parallel bilayer of H-WTe2 on GaS midway between AbbA BcB and AbbA CaC stacking, sites lettered from the bottom, anions in capitals, strained to a common lattice by rev-vdW-DF2 (remark: not checked against measurements) → electrostatic potential step (vacuum above minus below) 12.0 mV
parallel bilayer of CdI2-type ZnBr2 on ZrS2 in AbC CaB stacking, sites lettered from the bottom, anions in capitals, strained to a common lattice by optB86b-vdW (remark: not checked against measurements) → electrostatic potential step (vacuum above minus below) 133.8 mV
a bilayer of α-In2Se3-type Ga2Te3 (fourfold side down) in AbBcA CaAbC stacking, sites lettered from the bottom, anions in capitals by rev-vdW-DF2 (remark: not checked against measurements; rough, as the gap is nearly or fully closed; a layer's own planes slip at some shifts, so it may keep its form only by symmetry) → electrostatic potential step (vacuum above minus below) -803.0 mV, interlayer shear mode of rigid layers 11.2 cm-1, interlayer breathing mode of rigid layers 20.1 cm-1
2L MgI2 with antiparallel AbC-AcB stacking order, sites lettered from the bottom, anions in capitals by optB86b-vdW (remark: not checked against measurements) → electrostatic potential step (vacuum above minus below) 7.6 mV, interlayer shear mode of rigid layers 12.8 cm-1, interlayer breathing mode of rigid layers 25.9 cm-1, mean electrostatic potential at the upper layer's atoms minus the lower's 6.7 mV
bilayer of SnSSe (S-Sn-Se from the bottom) in AbC BaC stacking, sites lettered from the bottom, anions in capitals by optB86b-vdW (remark: not checked against measurements) → electrostatic potential step (vacuum above minus below) 511.5 mV, interlayer shear mode of rigid layers 20.4 cm-1, interlayer breathing mode of rigid layers 29.1 cm-1
bilayer of BiTeCl (Te-Bi-Cl from the bottom) in AbC AbC stacking, sites lettered from the bottom, anions in capitals by optB86b-vdW (remark: not checked against measurements) → electrostatic potential step (vacuum above minus below) -1975.5 mV, interlayer shear mode of rigid layers 14.1 cm-1, interlayer breathing mode of rigid layers 22.6 cm-1
CdCl2 on SnSe2 (antiparallel heterobilayer, AbC AcB stacking), sites lettered from the bottom, anions in capitals, strained to a common lattice by rev-vdW-DF2 (remark: not checked against measurements) → electrostatic potential step (vacuum above minus below) 75.1 mV, interlayer shear mode of rigid layers 14.7 cm-1, interlayer breathing mode of rigid layers 28.7 cm-1
a bilayer of GaSe-type GaInSe2 (Se-Ga-In-Se from the bottom) on ZrSe2 in AbC AbbA stacking, sites lettered from the bottom, anions in capitals, strained to a common lattice by optB86b-vdW (remark: not checked against measurements) → electrostatic potential step (vacuum above minus below) -210.6 mV, interlayer shear mode of rigid layers 16.5 cm-1, interlayer breathing mode of rigid layers 28.5 cm-1
a bilayer of boron phosphide on WSSe (Se-W-S from the bottom) in AbA Ba stacking, sites lettered from the bottom, anions in capitals, strained to a common lattice by rev-vdW-DF2 (remark: not checked against measurements) → electrostatic potential step (vacuum above minus below) -640.9 mV, interlayer shear mode of rigid layers 12.1 cm-1, interlayer breathing mode of rigid layers 52.8 cm-1
4 layers of GaSe stacked AbbA CaaC AbbA BaaB (anion sites in capitals), sites lettered from the bottom, anions in capitals by HSE06-D3(BJ) on r2SCAN+rVV10 geometries (remark: not checked against measurements) → electrostatic potential step (vacuum above minus below) -1.4 mV, out-of-plane 2D polarization (positive upward) -0.012 pC/m
ZrSSe/ZrS2 heterobilayer (top/bottom) in AbC/BaC stacking, upper layer S-Zr-Se bottom to top, sites lettered from the bottom, anions in capitals, strained to a common lattice by rev-vdW-DF2 (remark: not checked against measurements) → electrostatic potential step (vacuum above minus below) -49.5 mV, interlayer shear mode of rigid layers 15.6 cm-1, interlayer breathing mode of rigid layers 37.7 cm-1
an antiparallel bilayer of CdI2-type ZnCl2 on GaS midway between AbbA BaC and AbbA CbA stacking, sites lettered from the bottom, anions in capitals, strained to a common lattice by HSE06-D3(BJ) on r2SCAN+rVV10 geometries (remark: not checked against measurements) → electrostatic potential step (vacuum above minus below) 63.6 mV